Computed values

We ran r²SCAN on a (10$\bar{1}$0) slab of Mg$_{2}$AuAl (P6$_{3}$/mmc, #194) (terminated by half a plane of Al, with Mg$_{2}$Au beneath) and found that its surface energy is 1.09 J/m². We ran r²SCAN on a (101) slab of TiPd$_{6}$In (P4/mmm, #123) (terminated by half a plane of PdIn, with 2 Pd beneath) and found that its surface energy is 1.84 J/m². When the (10-10) surface of Zr6ON (R-3) (ending in Zr6ON over Zr6ON) is calculated with r²SCAN, the surface energy is 2.01 J/m². When the (01-12) surface of FeRh4Ge2 (R-3m) (ending in half a plane of Fe over 2 Rh) is calculated with r²SCAN, the surface energy is 1.89 J/m². When a (110) slab of YCr$_{4}$C$_{4}$ (I4/m, #87) (terminated by half a plane of Y, with C beneath) is calculated with r²SCAN, the surface energy is 2.27 J/m². When the (011) surface of Ba3Sr4O7 (Immm) (ending in half a plane of Ba over O, Ba, O and Sr) is calculated with r²SCAN, the surface energy is 0.64 J/m². In experiments on the (111) surface of Ge (Fd-3m), the surface energy is 1.06 J/m² ((111) face, near liquid nitrogen temperature). We ran r²SCAN on a (111) slab of diamond-cubic germanium (Ge-terminated, with Ge beneath) and found that its surface energy is 1.35 J/m². We ran r²SCAN on a (10$\bar{1}$0) slab of Zr$_{5}$Sn$_{3}$Si (P6$_{3}$/mcm, #193) (Sn-terminated, with Zr beneath) and found that its surface energy is 1.48 J/m². We ran r²SCAN on a (100) slab of YIrSi$_{2}$ (Immm, #71) (YIrSi$_{2}$-terminated, with YIrSi$_{2}$ beneath) and found that its surface energy is 1.79 J/m². When a (110) slab of MgZnO$_{2}$ (I$\bar{4}$2d, #122) (MgZnO$_{2}$-terminated, with MgZnO$_{2}$ beneath) is calculated with r²SCAN, the surface energy is 1.34 J/m². We ran r²SCAN on a (110) slab of Nb$_{5}$Ni$_{4}$P$_{4}$ (I4/m, #87) (Ni-terminated, with NbNiP beneath) and found that its surface energy is 2.09 J/m². We ran r²SCAN on the (301) surface of kyawthuite (BiSbO4) (C2/c) (ending in BiSbO4 over BiSbO4) and found that its surface energy is 1.27 J/m². When the (102) surface of Gd3BiO7 (P-1) (ending in 3 O over 3 O and O) is calculated with r²SCAN, the surface energy is 0.88 J/m². When a (100) slab of ditungsten carbide (Pnnm, #58) (terminated by half a plane of C, with W beneath) is calculated with r²SCAN, the surface energy is 3.07 J/m². When a (111) slab of La$_{2}$MgO$_{4}$ (Cmce, #64) (O-terminated, with La, La, O and O beneath) is calculated with r²SCAN, the surface energy is 1.20 J/m². When the (001) surface of Ba7Ge6 (Pnma) (ending in 6 Ba over Ge, Ge and BaGe2) is calculated with r²SCAN, the surface energy is 0.65 J/m².